DFT results

Formula, System, Functional, Remark, Result
am-InGaZnO4, "O atom (bonded to 1 In, 1 Ga and 1 Zn; 3.17 Å from the defect) at interstitial H (charge +1; as a hydroxyl; nearest metals Ga at 2.6 Å, In at 2.7 Å, In at 2.7 Å, Ga at 3.0 Å and Zn at 3.4 Å)", r²SCAN, such values missed their lab check; a learned potential made the glass; includes a lasting rearrangement of the glass, ¹⁷O quadrupolar coupling constant C_Q 4.07 MHz; asymmetry parameter of the nuclear quadrupole interaction 0.19
amorphous In-Ga-Zn oxide (In:Ga:Zn = 4:1:1), "O atom (neighbours Zn at 1.93 Å (which has 4 O), In at 2.11 Å (6 O), In at 2.15 Å (5 O), In at 2.53 Å (4 O); 3.1 Å from the defect) at an O vacancy (charge 0; the missing O was bonded to 4 In; nearest metals In at 1.8 Å, In at 2.1 Å, In at 2.2 Å, In at 2.8 Å and In at 3.5 Å)", HSE06 on r2SCAN geometries, such values missed their lab check; a learned potential made the glass; includes a lasting rearrangement of the glass, ¹⁷O quadrupolar coupling constant C_Q 3.18 MHz; asymmetry parameter of the nuclear quadrupole interaction 0.62
a-In–Ga–Zn–O with cation ratio In:Ga:Zn = 3:1:1, "O atom (bonded to 4 In; 2.97 Å from the defect) at interstitial H (charge -1; as a hydroxyl; nearest metals Zn at 2.5 Å, In at 2.6 Å, In at 2.6 Å, Ga at 2.6 Å and In at 2.9 Å)", LAK on r2SCAN geometries, "such values missed their lab check; a learned potential made the glass; metals trap two of the electrons, and in HSE06 such forms are almost never as stable as charge +1; includes a lasting rearrangement of the glass", ¹⁷O quadrupolar coupling constant C_Q 2.13 MHz
amorphous In-Ga oxide (In:Ga = 1:1), "O atom (bonded to 1 In and 2 Ga; 3.43 Å from the defect) at interstitial H (charge -1; as H on metal; nearest metals In at 1.7 Å, Ga at 2.7 Å, In at 2.8 Å, Ga at 2.8 Å and Ga at 3.4 Å)", HSE06 on r2SCAN geometries, such values missed their lab check; a learned potential made the glass; usually not the lowest form at this charge, ¹⁷O quadrupolar coupling constant C_Q 6.59 MHz
amorphous In-Ga-Zn oxide (In:Ga:Zn = 2:3:1), "O atom (bonded to 3 Ga; 3.36 Å from the defect) at interstitial H (charge +1; as a hydroxyl; nearest metals Ga at 2.3 Å, Ga at 2.5 Å, Ga at 2.5 Å, Ga at 2.9 Å and Zn at 3.0 Å)", LAK on r2SCAN geometries, such values missed their lab check; a learned potential made the glass; includes a lasting rearrangement of the glass, ¹⁷O quadrupolar coupling constant C_Q 4.01 MHz
a-In-Zn-O (cation ratio In:Zn = 2:1), "O atom (bonded to 3 In; 3.44 Å from the defect) at interstitial H (charge -1; as H on metal; nearest metals Zn at 1.6 Å, Zn at 1.8 Å, Zn at 2.9 Å, In at 2.9 Å and In at 3.1 Å)", HSE06 on r2SCAN geometries, such values missed their lab check; a learned potential made the glass; usually not the lowest form at this charge, ¹⁷O quadrupolar coupling constant C_Q 4.68 MHz
a-Ga-Zn-O (cation ratio Ga:Zn = 5:1), "O atom (bonded to 2 Ga and 1 Zn; 3.90 Å from the defect) at interstitial H (charge -1; as a hydroxyl; nearest metals Ga at 2.3 Å, Zn at 2.4 Å, Ga at 2.6 Å, Ga at 3.1 Å and Zn at 3.2 Å)", LAK on r2SCAN geometries, such values missed their lab check; a learned potential made the glass; metals trap two of the electrons, ¹⁷O quadrupolar coupling constant C_Q 5.02 MHz
amorphous In-Ga oxide (In:Ga = 1:2), "O atom (bonded to 2 In and 2 Ga; 2.90 Å from the defect) at interstitial H (charge -1; as H on metal; nearest metals Ga at 1.7 Å, In at 1.9 Å, Ga at 3.1 Å, Ga at 3.2 Å and In at 3.2 Å)", HSE06 on r2SCAN geometries, such values missed their lab check; a learned potential made the glass; usually not the lowest form at this charge; includes a lasting rearrangement of the glass, ¹⁷O quadrupolar coupling constant C_Q -2.82 MHz
amorphous In-Ga-Zn oxide (In:Ga:Zn = 1:4:1), "O atom (bonded to 2 In, 1 Ga and 1 Zn; 3.14 Å from the defect) at an O vacancy holding two H (charge 0; as two H on metals; the missing O was bonded to 1 In, 1 Ga and 2 Zn; nearest metals Zn at 1.9 Å, Zn at 2.0 Å, In at 2.2 Å, Ga at 2.3 Å and Ga at 3.6 Å)", HSE06 on r2SCAN geometries, such values missed their lab check; a learned potential made the glass; includes a lasting rearrangement of the glass, ¹⁷O quadrupolar coupling constant C_Q -2.49 MHz
a-In-Zn-O (cation ratio In:Zn = 1:1), "O atom (bonded to 3 In and 1 Zn; 3.51 Å from the defect) at interstitial H (charge -1; as a hydroxyl; nearest metals Zn at 2.3 Å, In at 2.5 Å, Zn at 2.5 Å, Zn at 2.7 Å and In at 3.0 Å)", r²SCAN, "such values missed their lab check; a learned potential made the glass; it may ionize in a larger cell; metals trap two of the electrons, and in HSE06 such forms are almost never as stable as charge +1; includes a lasting rearrangement of the glass", ¹⁷O quadrupolar coupling constant C_Q -3.07 MHz; asymmetry parameter of the nuclear quadrupole interaction 0.34
a-In-Ga-O (cation ratio In:Ga = 3:1), "O atom (bonded to 2 In and 1 Ga; to 3 In and 1 Ga without the defect; 1.77 Å from the defect) at an O vacancy (charge +2; the missing O was bonded to 2 In and 1 Ga; nearest metals Ga at 2.0 Å, In at 2.5 Å, In at 3.0 Å, In at 3.2 Å and Ga at 3.4 Å)", LAK on r2SCAN geometries, such values missed their lab check; a learned potential made the glass; includes a lasting rearrangement of the glass, ¹⁷O quadrupolar coupling constant C_Q 4.02 MHz
a-Ga-Zn-O (cation ratio Ga:Zn = 1:2), "O atom (bonded to 2 Ga and 1 Zn; 3.15 Å from the defect) at an O vacancy (charge 0; the missing O was bonded to 1 Ga and 2 Zn; nearest metals Zn at 1.3 Å, Ga at 1.6 Å, Zn at 1.7 Å, Zn at 3.4 Å and Ga at 3.5 Å)", HSE06 on r2SCAN geometries, such values missed their lab check; a learned potential made the glass, ¹⁷O quadrupolar coupling constant C_Q 4.89 MHz
a-In–Ga–Zn–O with cation ratio In:Ga:Zn = 5:1:6, "O atom (bonded to 3 In and 1 Zn; 2.82 Å from the defect) at interstitial H (charge -1; as a hydroxyl; nearest metals Zn at 2.6 Å, In at 2.7 Å, Ga at 2.8 Å, In at 2.9 Å and In at 2.9 Å)", HSE06 on r2SCAN geometries, "such values missed their lab check; a learned potential made the glass; it may ionize in a larger cell; metals trap two of the electrons, and in HSE06 such forms are almost never as stable as charge +1", ¹⁷O quadrupolar coupling constant C_Q 1.62 MHz
a-In-Ga-O (cation ratio In:Ga = 1:5), "O atom (bonded to 3 Ga; to 1 In and 2 Ga without the defect; 2.57 Å from the defect) at interstitial H (charge -1; as a hydroxyl; nearest metals Ga at 2.3 Å, Ga at 2.5 Å, Ga at 2.6 Å, Ga at 2.7 Å and Ga at 2.7 Å)", r²SCAN, "such values missed their lab check; a learned potential made the glass; metals trap two of the electrons, and in HSE06 such forms are almost never as stable as charge +1; includes a lasting rearrangement of the glass", ¹⁷O quadrupolar coupling constant C_Q -4.40 MHz; asymmetry parameter of the nuclear quadrupole interaction 0.79
a-In–Ga–Zn–O with cation ratio In:Ga:Zn = 1:2:1, "O atom (bonded to 1 In, 1 Ga and 3 Zn; 2.93 Å from the defect) at interstitial H (charge -1; as H on metal; nearest metals Zn at 1.6 Å, Zn at 1.8 Å, Zn at 2.9 Å, In at 3.3 Å and Ga at 3.5 Å)", HSE06 on r2SCAN geometries, such values missed their lab check; a learned potential made the glass; usually not the lowest form at this charge; includes a lasting rearrangement of the glass, ¹⁷O quadrupolar coupling constant C_Q 1.18 MHz
amorphous In-Ga-Zn oxide (In:Ga:Zn = 3:2:1), "O atom (bonded to 3 In and 1 Ga at 2.07 to 2.23 Å), defect-free, quenched sample 8", HSE06 on r2SCAN geometries, "such values missed their lab check; a learned potential made the glass; the sign means little, as η is near 1", ¹⁷O quadrupolar coupling constant C_Q -2.30 MHz
amorphous In-Ga oxide (In:Ga = 2:1), "O atom (bonded to 2 In and 1 Ga; 3.94 Å from the defect) at an O vacancy holding one H (charge +1; as H on metal; the missing O was bonded to 4 In; nearest metals In at 2.1 Å, In at 2.1 Å, In at 2.4 Å, In at 2.5 Å and Ga at 3.4 Å)", LAK on r2SCAN geometries, such values missed their lab check; a learned potential made the glass, ¹⁷O quadrupolar coupling constant C_Q 4.93 MHz
a-In–Ga–Zn–O with cation ratio In:Ga:Zn = 1:3:2, "O atom (bonded to 1 Ga and 3 Zn; 2.65 Å from the defect) at interstitial H (charge -1; as H on metal; nearest metals Zn at 1.7 Å, Zn at 1.7 Å, Ga at 2.6 Å, Ga at 3.0 Å and Zn at 3.6 Å)", HSE06 on r2SCAN geometries, "such values missed their lab check; a learned potential made the glass; usually not the lowest form at this charge; the sign means little, as η is near 1", ¹⁷O quadrupolar coupling constant C_Q -3.56 MHz
a-In–Ga–Zn–O with cation ratio In:Ga:Zn = 2:1:2, "O atom (bonded to 2 In and 2 Zn; 3.14 Å from the defect) at an O vacancy holding one H (charge -1; as H on metal; the missing O was bonded to 3 In and 1 Ga; nearest metals Ga at 1.8 Å, In at 2.2 Å, In at 2.4 Å, In at 2.5 Å and Ga at 3.4 Å)", r²SCAN, "such values missed their lab check; a learned potential made the glass; it may ionize in a larger cell; metals trap two of the electrons, and in HSE06 such forms are almost never as stable as charge +1; the sign means little, as η is near 1", ¹⁷O quadrupolar coupling constant C_Q -1.84 MHz; asymmetry parameter of the nuclear quadrupole interaction 1
amorphous In-Zn oxide (In:Zn = 5:1), "O atom (bonded to 2 In and 2 Zn at 1.99 to 2.19 Å), defect-free, quenched sample 3", HSE06 on r2SCAN geometries, such values missed their lab check; a learned potential made the glass, ¹⁷O quadrupolar coupling constant C_Q 1.30 MHz
am-Ga2O3, "O atom (bonded to 3 Ga; 2.82 Å from the defect) at interstitial H (charge +1; as a hydroxyl; nearest metals Ga at 2.4 Å, Ga at 2.5 Å, Ga at 2.8 Å, Ga at 3.0 Å and Ga at 3.1 Å)", HSE06 on r2SCAN geometries, such values missed their lab check; a learned potential made the glass; includes a lasting rearrangement of the glass, ¹⁷O quadrupolar coupling constant C_Q 5.29 MHz
a-Ga-Zn-O (cation ratio Ga:Zn = 1:1), "O atom (bonded to 2 Ga and 2 Zn; to 2 Ga and 1 Zn without the defect; 2.99 Å from the defect) at an O vacancy holding one H (charge +1; as H on metal; the missing O was bonded to 2 Ga and 1 Zn; nearest metals Ga at 1.8 Å, Ga at 2.7 Å, Zn at 3.0 Å, Zn at 3.5 Å and Ga at 3.6 Å)", r²SCAN, such values missed their lab check; a learned potential made the glass, ¹⁷O quadrupolar coupling constant C_Q 2.50 MHz; asymmetry parameter of the nuclear quadrupole interaction 0.54
a-In–Ga–Zn–O with cation ratio In:Ga:Zn = 2:1:3, "O atom (bonded to 3 In; 3.91 Å from the defect) at interstitial H (charge -1; as H on metal; nearest metals Ga at 1.6 Å, In at 2.1 Å, In at 2.9 Å, Zn at 3.4 Å and Ga at 3.7 Å)", LAK on r2SCAN geometries, such values missed their lab check; a learned potential made the glass; usually not the lowest form at this charge; includes a lasting rearrangement of the glass, ¹⁷O quadrupolar coupling constant C_Q 3.25 MHz
a-In–Ga–Zn–O with cation ratio In:Ga:Zn = 10:1:1, "O atom (bonded to 3 In and 1 Zn; 4.00 Å from the defect) at an O vacancy holding two H (charge 0; as two H on metals; the missing O was bonded to 3 In and 1 Ga; nearest metals Ga at 1.8 Å, In at 2.3 Å, In at 2.4 Å, In at 2.5 Å and In at 3.6 Å)", LAK on r2SCAN geometries, "such values missed their lab check; a learned potential made the glass; includes a lasting rearrangement of the glass; the sign means little, as η is near 1", ¹⁷O quadrupolar coupling constant C_Q -1.78 MHz
a-In-Zn-O (cation ratio In:Zn = 1:2), "O atom (bonded to 2 In and 1 Zn at 2.02 to 2.20 Å), defect-free, quenched sample 7", HSE06 on r2SCAN geometries, such values missed their lab check; a learned potential made the glass, ¹⁷O quadrupolar coupling constant C_Q 3.59 MHz
amorphous In-Ga-Zn oxide (In:Ga:Zn = 1:3:6), "O atom (bonded to 1 Ga and 3 Zn; 3.42 Å from the defect) at interstitial H (charge -1; as a hydroxyl; nearest metals Zn at 2.3 Å, Zn at 2.4 Å, Ga at 2.6 Å, Zn at 2.6 Å and In at 3.0 Å)", HSE06 on r2SCAN geometries, "such values missed their lab check; a learned potential made the glass; metals trap two of the electrons, and in HSE06 such forms are almost never as stable as charge +1; includes a lasting rearrangement of the glass; the sign means little, as η is near 1", ¹⁷O quadrupolar coupling constant C_Q -3.59 MHz
amorphous In-Zn oxide (In:Zn = 1:3), "O atom (bonded to 1 In and 3 Zn at 1.98 to 2.28 Å), defect-free, quenched sample 6", r²SCAN, such values missed their lab check; a learned potential made the glass, ¹⁷O quadrupolar coupling constant C_Q 2.25 MHz; asymmetry parameter of the nuclear quadrupole interaction 0.49
a-In-Zn-O (cation ratio In:Zn = 1:5), "O atom (bonded to 1 In and 4 Zn; 3.97 Å from the defect) at interstitial H (charge +1; as a hydroxyl; nearest metals Zn at 2.2 Å, Zn at 2.4 Å, Zn at 2.5 Å, Zn at 2.6 Å and Zn at 3.0 Å)", LAK on r2SCAN geometries, such values missed their lab check; a learned potential made the glass; includes a lasting rearrangement of the glass, ¹⁷O quadrupolar coupling constant C_Q -2.18 MHz